| formula | symmetry | theory | unscreened Drude plasma energy [eV] | lowest volume plasmon energy Ep [eV] | solar-weighted absorptance of an optically thick sample [%] | luminous transmittance of a 10 nm thick film [%] | interband ε2 averaged over 800–2500 nm |
|---|---|---|---|---|---|---|---|
| antiperovskite ZnMn3N | Pm-3m, No. 221 | r²SCAN | 1.98 | 14.40 | 50 | 27 | 28 |